## CaTa4S8 (space group P63/mmc, #194)
r2SCAN results
L*: 59
a*: 0.00
b* coordinate in CIELAB colour space: -3
chroma in the CIE L*a*b* colour space: 3

## ScFe2B2 (space group I4/mmm, #139)
r2SCAN results
L*: 79
a*: 2
b* coordinate in CIELAB colour space: 2
chroma in the CIE L*a*b* colour space: 3

## TaCrGaC (space group P-3m1)
r2SCAN results
L*: 77
a*: -1
b* coordinate in CIELAB colour space: 1
chroma in the CIE L*a*b* colour space: 2

## Hf4NbZn3 (space group P4/mmm, #123)
r2SCAN results
L*: 78
a*: -1
b* coordinate in CIELAB colour space: 1
chroma in the CIE L*a*b* colour space: 1

## Ba2Au6Ge (space group P-3m1, #164)
r2SCAN results
L*: 82
a*: -4
b* coordinate in CIELAB colour space: 8
chroma in the CIE L*a*b* colour space: 9

## ZrGaGe (space group Cmcm, #63)
r2SCAN results
L*: 78
a*: -3
b* coordinate in CIELAB colour space: -3
chroma in the CIE L*a*b* colour space: 4

## CuPd5Te8 (space group F-43m)
r2SCAN+rVV10 results
L*: 82
a*: -7
b* coordinate in CIELAB colour space: -1
chroma in the CIE L*a*b* colour space: 7

## SrIrSi (space group P213, #198)
r2SCAN results
L*: 76
a*: 2
b* coordinate in CIELAB colour space: 1
chroma in the CIE L*a*b* colour space: 2

## TiNiP (space group Pnma, #62)
r2SCAN results
L*: 76
a*: -1
b* coordinate in CIELAB colour space: 4
chroma in the CIE L*a*b* colour space: 4

## A15 Nb3Sb
r2SCAN results
L*: 80
a*: -3
b* coordinate in CIELAB colour space: 1
chroma in the CIE L*a*b* colour space: 3

## AgSb4 (space group P21/c, #14)
r2SCAN+rVV10 results
L*: 76
a*: -1
b* coordinate in CIELAB colour space: 0.00
chroma in the CIE L*a*b* colour space: 1

## SrCo2In9 (space group P6/mmm, #191)
r2SCAN results
L*: 82
a*: 1
b* coordinate in CIELAB colour space: -3
chroma in the CIE L*a*b* colour space: 3